DFT results

Formula & Case & Functional & Remark & Calculated gap of the thin slab with its surface states (with the products adsorbed) [eV] \\
\hline
a-SiO$_{2}$ slab carrying 1.4 free OH per nm² of surface & etch step (*O)3Si(OH) + H2O(g) → (*O)2Si(OH)2 + *OH (H2O breaking the Si-O back bond), reacting Si initially has O nearest neighbors at 1.62, 1.64, 1.64 and 1.66 Å and loses its bond to the one at 1.66 Å, 1.45 nm² cell & HSE06-D3(BJ)//r²SCAN+rVV10 & one patch of a glass that a learned potential made; one site of one small amorphous model; other bonds change too; the surface is metastable, as it has a lower form & 6.86 \\